formula, system, functional, remark, result
reaction H2* → 2 H* on Ni/Si-terminated NiSi(111) precovered with 5.2 H per nm², supercell area of 1.16 nm², RPBE//rev-vdW-DF2, "the layer rearranges into a higher form than its reference, and a lower one may exist; the search may have missed a lower arrangement of the layer; the reactant is unbound in this method, so this means little", activation barrier from the adsorbed reactant 0.61 eV
CH₂C(O)CHC(C)O* → CH₂C(CH)O* + CCO* on Ru(0001), -, r²SCAN+rVV10//rev-vdW-DF2, the same calculation in rev-vdW-DF2 missed its lab check, activation barrier from the adsorbed reactant 1.06 eV
reaction Nb(N(CH3)2)5* → Nb(CH3NCH2)(N(CH3)2)4* + H* on Si-terminated NbSi2(10-12), -, RPBE//rev-vdW-DF2, "the reactant is unbound in this method, so this means little; the top lies below the separated reactants or products", activation barrier from the adsorbed reactant -0.09 eV
the reaction Mo(CH3)Cl* → Mo(CH3)* + Cl* on Mo(321), -, r²SCAN+rVV10//rev-vdW-DF2, the same calculation in rev-vdW-DF2 missed its lab check, activation barrier from the adsorbed reactant 0.06 eV
"H loss from cyclo[C(CH₃)CH₂CH₂CH₂CH₂]* to the surface, giving cyclo[C(CH₃)CH₂CH₂CH₂CH]* + H*, on Al/Sc-terminated Al₃Sc(111)", -, rev-vdW-DF2, this method missed its lab check, activation barrier from the adsorbed reactant 0.52 eV
dissociation of adsorbed CH₂CNHCH into adsorbed CH₂CNHC and H on the Co/Si-terminated CoSi(100) surface, -, rev-vdW-DF2, this method missed its lab check, activation barrier from the adsorbed reactant 0.85 eV
Al(CH₃)₂Cl* fragmentation step giving Al(CH₃)Cl* + CH₃* on a θ-CuAl₂(001) slab terminated by Al, -, r²SCAN+rVV10//rev-vdW-DF2, the same calculation in rev-vdW-DF2 missed its lab check, activation barrier from the adsorbed reactant 0.31 eV; energy of the transition state relative to the gas-phase reactant -1.14 eV
the reaction Al(N(CH3)2)2(acac)* → Al(N(CH3)2)(acac)* + N(CH3)2* on Al-terminated RuAl(100), acac: acetylacetonate, RPBE//rev-vdW-DF2, the program warned about an electronic state, activation barrier from the adsorbed reactant 0.49 eV; energy of the transition state relative to the gas-phase reactant -0.65 eV